Calculated properties

Within SevenNet-l3i5 (machine-learned potential), the AgCuAl4(11-20) surface (P3m1, No. 156) (5.7 Å thick film) (remark: doubtful: the cells may differ in a second way, such as a distortion that only some of them made, so their differences needn't come from the stated change) is found to have a surface energy of 0.9 J/m2.

Within BEEF-vdW, the Ru_{Rh} defect (site 2 of 3) in La2Rh4NiAs3 (C222, No. 21) (on 1 of 12 sublattice sites) is found to have a density of states within about 0.4 eV of the Fermi level of 0.771 states/eV per atom, a spin polarisation near the Fermi level of -7.60 %, a net spin moment of the cell of 1.402 μB and a largest spin moment on one atom of 0.332 μB.

Within SG4, WRh2 (I41/amd, No. 141) is found to have a density of states within about 0.4 eV of the Fermi level of 0.789 states/eV per atom.

TiNb12Al3 (Pmmm, No. 47) was studied in vdW-DF3-opt2, where its density of states within about 0.4 eV of the Fermi level equals 1.153 states/eV per atom.

Within DFT-PBEsol, the Cr3B2(101) surface (P4/mbm, No. 127) (5.1 Å thick film) (remark: doubtful) is found to have a density of states within about 0.2 eV of the Fermi level of 0.751 states/eV per atom, a spin polarisation near the Fermi level of 2.82 % and a largest spin moment on one atom of 1.371 μB.

Sc2CS (P63/mmc, No. 194) was studied in DFT-PBEsol, where its volume equals 15 Å³/atom.

the KGeO6I(11-20) surface (P312, No. 149) (5.0 Å thick film) was studied in DFT (LDA), where its ionization potential equals 6.3 eV.

Within r²SCAN+SOC, Ba2MgP2 (Cmc21, No. 36) (remark: doubtful: it includes the strain energy of another functional's geometry) is found to have a formation energy of -1.2 eV/atom.

the YCu3P2(11-20) surface (P-3m1, No. 164) (5.9 Å thick film) was studied in DFT-HSE06 (remark: doubtful: it includes the strain energy of another functional's geometry), where its surface energy equals 1.2 J/m2.

Within rVV10, CdSnSCl2 (Cmcm, No. 63) is found to have a hole mass (harmonic mean over directions) of 1.547 m_e, a shear modulus (Hill average) of 15.74 GPa, a Young's modulus (Hill average) of 41.24 GPa and a Poisson's ratio (Hill average) of 0.310.

The V_{Nb}[0] defect in NbCoNiAl (F-43m, No. 216) (32-atom supercell, referenced to the pure elements) was studied in WC (remark: doubtful: it includes the strain energy of another functional's geometry), where its formation energy equals 1.3 eV.

The Sb_{Ge} defect in Hf2Ge (I4/mcm, No. 140) (on 1 of 8 sublattice sites) was studied in DFT-PBEsol, where its density of states within about 0.4 eV of the Fermi level equals 0.429 states/eV per atom.

Within DFT-r2SCAN, MgOsO4 (P2/c, No. 13) is found to have a density of states within about 0.4 eV of the Fermi level of 0.558 states/eV per atom.

The Pb_{Ga} defect in Zr2GaSb3 (P-4m2, No. 115) (on 1 of 4 sublattice sites) was studied in DFT-r2SCAN, where its density of states within about 0.4 eV of the Fermi level equals 0.346 states/eV per atom.

The V_{O}[0] defect (next to 3 Cd, 1 Mg and 2 Zn) in MgCd2ZnO4 (P2/m, No. 10) (32-atom supercell, referenced to the pure elements) was studied in DFT (LDA) (remark: doubtful: it includes the strain energy of another functional's geometry), where its formation energy equals 3.8 eV.

Within r²SCAN+rVV10, the Hf3Co2NiSi3(11-20) surface (P3m1, No. 156) (3.9 Å thick film) is found to have a work function of 3.5 eV.

the CaNi2Ga(11-20) surface (P63/mmc, No. 194) (10.2 Å thick film) was studied in MACE-MPA-0 (machine-learned potential), where its surface energy equals 1.2 J/m2.

the RbMgSbBr6(11-20) surface (P312, No. 149) (7.1 Å thick film) was studied in SOGGA (remark: doubtful: it includes the strain energy of another functional's geometry), where its surface energy equals 0.1 J/m2.

nickel tantalate (P42/mnm, No. 136) was studied in DFT-HSE06, where its formation energy equals -2.6 eV/atom.

Within r²SCAN+SOC, the Ge_{Al} defect in Co3PtAl4 (P4/mmm, No. 123) (on 1 of 16 sublattice sites) is found to have a density of states within about 0.4 eV of the Fermi level of 0.450 states/eV per atom.

The V_{Pt}[0] defect (next to 4 Ga and 8 Pt) in NbPt6Ga (P4/mmm, No. 123) (32-atom supercell, referenced to the pure elements) was studied in DFT-PBEsol, where its formation energy equals 1.3 eV.

Within DFT-PBEsol, the Ir3Co(11-20) surface (R-3m, No. 166) (5.4 Å thick film) is found to have a work function of 5.0 eV.

Within DFT-HSE06, VCuGa2 (P4/mmm, No. 123) is found to have a density of states within about 0.4 eV of the Fermi level of 0.230 states/eV per atom.

Within DFT-PBEsol, Y3CuAg2Al3 (P-62m, No. 189) is found to have a density of states within about 0.4 eV of the Fermi level of 0.559 states/eV per atom and an energy of mixing from YAgAl and YCuAl in the P-62m structure of -12.55 meV/atom.